Simulation summary

| Formula | Case | Theory | Remark | Result |
|---|---|---|---|---|
| amorphous multicomponent oxide with In, Ga and Zn cations in a mole ratio of 4:1:1 | In atom (neighbours O at 2.06, 2.18, 2.20, 2.20 and 2.55 Å; H at 1.87 Å; nearest metal In at 3.14 Å; 1.87 Å from the defect) at an O vacancy holding two H (charge 0; as two H on metals; the missing O was bonded to 4 In; nearest metals In at 2.1 Å, In at 2.2 Å, In at 2.3 Å, In at 2.4 Å and Ga at 3.2 Å) | DFT-r2SCAN | such values missed their lab check, which had only other elements; a learned potential made the glass | ¹¹⁵In C_Q 237 MHz; electric field gradient asymmetry parameter 0.41 |
| 6-atom niobium nucleus on α-cristobalite SiO2(101) bearing 4.9 single (non-geminal) silanols per nm² | unreacted with the surface | r2SCAN+rVV10 | this method missed its lab check; rests on an intact structure that is metastable against reacting with the surface; the flat form isn't level | E(heaped or upright) − E(flat-lying) -2.74 eV |
| pristine amorphous InGaZnO4 | etch step NF3(g) → F (on 2 Zn) + NF2 (on 1 O) (NF3 breaking its N-F bond), 1.16 nm² surface cell | RPBE//r2SCAN+rVV10 | not checked against measurements; one patch of a glass that a learned potential made | adsorption energy ΔE_ads of the unreacted species (more negative = more strongly bound) 0.14 eV; E(product) − E(separated reactants) -1.39 eV |
| monoclinic hafnium oxide | Lu_{Hf}-S_{O} pair, charge +3, at a 3-fold site of O, C1 symmetry, atom: the defect's S, with 2 O, 3 Hf and 1 Lu as neighbours | DFT-r2SCAN | - | largest principal self-force constant with all other atoms frozen 41.9 eV/Å²; middle eigenvalue of the on-site force-constant matrix with all other atoms held fixed 30.8 eV/Å²; lowest eigenvalue of the single-atom Hessian (all other atoms frozen) 21.7 eV/Å² |